Calculated properties

the reaction Ir(C2H4)2(acac)* → Ir(C2H4)2* + acac* on Ir(111) precovered with 11.2 Al per nm², 1.61 nm² cell, acac: acetylacetonate; RPBE//rev-vdW-DF2 (remark: the surface itself rearranges; the search may have missed a lower arrangement of the layer; DFT didn't follow the whole path); transition-state energy relative to the gas-phase reactant -1.07 eV
α-cristobalite SiO2(101) with 4.9 single silanols per nm², band of the bend of OH bonded to La and Si (mixed with the bend of OH bonded to Si; Si-O stretch of OH bonded to Si; one mode per cell) at the reacting site before the step La-O-H* + HfCl4 → La-O-HfCl3* + HCl (earlier: LaCp3 binds at O-H and loses Cp as CpH, then H2O replaces the grafted group's Cp with OH, releasing CpH (twice)), 1.6 nm² cell; r2SCAN+rVV10 (remark: such values missed their lab check in r2SCAN+rVV10; other bonds also changed, which the equation doesn't show); harmonic wavenumber 944 cm-1
gaseous InCl3(NH3), name: amminetrichloroindium; binary-encounter-Bethe (BEB) theory on G0W0 levels//ωB97X-D3(BJ) (remark: not checked against measurements); incident electron energy at maximum ionization cross section 72 eV
bare θ-TaN(0001), ending in Ta, Cl atom (bonded to 3 Ta of the surface) of reacted MoO2Cl2 (split into ClMo (on Ta), 2 × O (on Ta) and Cl (on Ta)), surface coverage 1.12 nm⁻²; PBEsol ΔSCF on r2SCAN+rVV10 geometries (remark: not checked against measurements; the surface is metastable, as it has a lower form; other products may be lower); Cl 2p3/2 binding energy shift relative to Cl bonded to Mo in gas-phase MoO2Cl2 (work function of the adsorbate-free surface added) -1.22 eV
pristine Au(111), ordered monolayer of the amine C8H19N (R-NH2 → RNH2*, R = octyl); r2SCAN+rVV10 on rev-vdW-DF2 geometries (remark: this kind of calculation missed its lab check; without the herringbone reconstruction; at one density or more, not every molecule is bonded to the surface); most favourable monolayer density in terms of energy per molecule (of 3.92, 4.58 and 5.49) 3.92 molecules/nm²
gas-phase protolysis Ru(MeCp)2 + HI → Ru(MeCp)I + MeCpH, MeCpH: 1-methylcyclopentadiene; ωB97M-V//ωB97X-D3(BJ) (remark: this method missed its lab check on activation energies; the saddle lies below the separated products); ΔH‡(298 K) relative to separated reactants on the singlet surface 107.8 kJ/mol
amorphous InGaZnO_x (In/Ga/Zn molar ratio 2/1/3), O atom (bonded to 1 Ga and 2 Zn; 3.58 Å from the defect) at interstitial H (charge -1; as H on metal; nearest metals Zn at 1.5 Å, Zn at 1.8 Å, Zn at 1.9 Å, Zn at 2.9 Å and Zn at 3.4 Å); r²SCAN (remark: not checked against measurements; a learned potential made the glass; usually not the lowest form at this charge; includes a lasting rearrangement of the glass; without the cell's charged background, about 0.2 eV higher per unit of positive charge; with the core hole its sign may differ); initial-state O 1s binding energy relative to the average for oxygen in the defect-free film -0.11 eV; initial-state O 1s core-level binding energy shift relative to the same atom in the defect-free structure 0.04 eV
cubic yttria, Si_Y-Si_Y complex, charge +2, C1 symmetry, local vibrational mode: the 3rd highest of 8; HSE06 at r2SCAN's lattice (remark: its lab check passed, but had no case like this); harmonic wavenumber 796 cm-1
Ge dangling bond backed by Ge_2O, with added SH, in the interface region of HfO2 on a Ge(001) substrate, distance from interface 2 0.3 Å, within Ge, underside (001) face adjoining HfO2; HSE (remark: one site in one model; the site was built around H, so may be tight; a lower structure may be missing; not checked against measurements); binding energy with respect to a gas-phase SH radical, positive when bound, with charge q = +1 before and after 1.23 eV
transfer of H from adsorbed Mo((CH3)3CN)2Cl2 to the surface, giving Mo(CH3C(CH2)(CH3)N)((CH3)3CN)Cl2* and H*, on Mo(110) carrying 14.3 Al per nm², A = 1.75 nm²; RPBE//rev-vdW-DF2 (remark: the clean surface was searched harder than the layer); transition-state energy relative to that on the clean surface, both referenced to the gas phase 2.52 eV
zincblende gallium(III) arsenide, Cu_Ga-O_As complex, charge -1, atom: O with 3 Ga at 2.01 Å, part of the defect; r2SCAN ΔSCF (remark: such values missed their lab check; one k-point can split like atoms by about 0.3 eV); ΔEB(O 1s) relative to O_As (q = +1) -0.42 eV; initial-state contribution to the O 1s core-level shift relative to substitutional O on the As site in charge state +1 -0.48 eV; final-state screening term in ΔEB(O 1s) relative to O_As(q = +1) 0.06 eV
HfAl2O5 in the amorphous state, one triplet O2 molecule, at one cell's bottleneck, in a ring of 4 Al, 1 Hf and 5 O atoms, centred 1.74 Å from the nearest atom of the undisturbed glass, closest contact O to O 2.27 Å; rev-vdW-DF2 on r2SCAN+rVV10 geometries (remark: not checked against measurements; a learned potential made the glass; the search can miss sites where the gas takes an electron or reacts; for the intact gas, which may also react with the glass); permeation activation energy EP (maximum along the most favorable pathway through the glass, measured from the free gas) 3.20 eV; activation energy for diffusion, from the most stable site to the top of the easiest path through the glass 1.78 eV